First-principles data

Crystal	Symmetry	lab value	Method	ΔE_hull [meV/atom]	Crystallographic density Dx [g/cm^3]
La₂NiO₄	No. 139	La2NiO4 (Fmmm): density = 7.02 g/cm³ (powder, 298 K, from literature cell parameters, X-ray density)	r2SCAN+U	16	7.04